- 4H-SiC, hydrogen at an interstitial site neighboring a silicon monovacancy, 4H polytype, charge -1, spin 1, on the hexagonal site of Si, about C3v symmetry, nucleus: C with 3 Si at 1.83 Å, with the most spin, mean of 3 alike: r²SCAN on HSE06 geometries (remark: in a test radical the isotropic part was over 25% off the all-electron value) carbon-13 contact hyperfine coupling 74.5 MHz, dipolar ¹³C hyperfine coupling constant T (A∥ = a_iso + 2T) 23.8 MHz
- diamond (C), arsenic–vacancy pair, charge +1, spin 1, about D3d symmetry, nucleus: C with 4 C at 1.51 to 1.56 Å, 1.51 Å from the atom with the most spin, mean of 12 alike: r²SCAN on HSE06 geometries (remark: in a test radical the isotropic part was over 25% off the all-electron value) carbon-13 contact hyperfine coupling -2.15 MHz, dipolar ¹³C hyperfine coupling constant T (A∥ = a_iso + 2T) 1.00 MHz